DFT results

When one F atom replacing one O atom in a-InGaZnO4 at a reduced density of 5.53 g/cm³ (at an O site originally bonded to Ga at 1.81 Å, Zn at 1.92 Å, In at 2.13 Å) is calculated with HISS (remark: a learned potential made the glass; not checked against measurements; one site in one model), the Fermi level, counted upwards from the conduction band minimum, at which the ion takes two electrons and parts into a neutral O vacancy and a distant ion (charge +1) is -0.05 eV. We ran HISS on substitutional Cl at the O site in a-InGaZnO with In:Ga:Zn = 2:3:1 (at an O site originally bonded to Ga at 1.84 Å, Ga at 1.85 Å, In at 2.16 Å) (remark: a learned potential made the glass; not checked against measurements; one site in one model) and found that its Fermi level, counted upwards from the conduction band minimum, at which the ion takes two electrons and parts into a neutral O vacancy and a distant ion (charge +1) is -0.41 eV.